Computed values

When La6As2Se3S in C2 is calculated with HSEsol, the computed band gap is 0.00 eV.
When CdZn4Te5 in I-4m2 is calculated with DFT-r2SCAN, the formation energy is -0.56 eV per atom.
We ran r2SCAN+D3(BJ) on BaSc2HfO6 in R3 and found that its highest zone-centre vibration of the computed cell is 693.5 cm⁻¹.
We ran DFT-PBEsol on Al2C3 in C2/m (remark: doubtful: it relaxed to a cell whose proportions differ from the given one's by over 8%) and found that its lowest optical phonon at the zone centre (negative if imaginary) is -330.6 cm⁻¹.
We ran DFT-PBEsol on Pd2Ta5 in I4/mmm (+0.8% equibiaxial strain in (001)) and found that its volume is 16.9 Å³ per atom.
When Sc2CF2 in P-3m1 is calculated with PBEsol+SOC, the computed smallest direct gap is 1.352 eV.
When magnesium telluride (MgTe) in Fm-3m is calculated with DFT-HSE06 (remark: doubtful: it includes the strain energy of another functional's geometry), the energy relative to the zinc blende structure is 73.60 meV/atom.
We ran DFT-r2SCAN on InNbTa2 in P4/mmm (using the Zr2NbIn cell parameters) (remark: doubtful) and found that its mean Fermi velocity is 3.505 10⁵ m/s, its Drude plasma energy (along c) is 2.425 eV and its resistivity times mean free path, ρλ (along c) is 34.73 10⁻¹⁶ Ω m².